Calculated properties

formula  symmetry  case  theory  remark  result
Ba2ZrTiO6  P4mm  +2% uniaxial strain along [100]  PET-MAD-S 1.6 (machine-learned potential)  -  E$_{strained}$ − E$_{unstrained}$ 4.254 meV per atom; σ$_{uniaxial}$ (tensile > 0) 4.858 GPa
W$_3$MoSi$_8$  P2/m  -  MACE-MPA-0 (machine-learned potential)  -  lowest q = 0 optical phonon frequency ν$_{opt}$ (minus sign if imaginary) 128.9 cm-1
Zr$_2$Ti$_2$Si$_3$Ge  Pm  +2.25% shear deformation between [100] and [001]  PBEsol  -  DOS within ~0.2 eV of E$_F$ 0.290 states/eV per atom; E$_{strained}$ − E$_{unstrained}$ 2.470 meV per atom; shear stress component 2.146 GPa
SnSi$_4$C$_5$  Imm2  +1% isotropic strain within the (001) plane  PBEsol  -  mean atomic volume 11.4 Å³ per atom
HfSSe  P3m1  +2% isotropic strain within the (0001) plane  GW (G0W0@PBE)  -  calculated electronic band gap 1.56 eV
PbGe$_7$  Pmm2  +1.5% shear deformation between [100] and [010]  LAK  -  DOS within ~0.2 eV of E$_F$ 0.020 states/eV per atom
InGaAlSb$_3$  Cm  -  SCAN  doubtful: the gap is so narrow that the bands may be inverted  electron band mass 0.02 m_e
Si6CGe5  P3m1  at 4 GPa  GFN1-xTB (tight binding)  -  DOS within ~0.4 eV of E$_F$ 0.096 states/eV per atom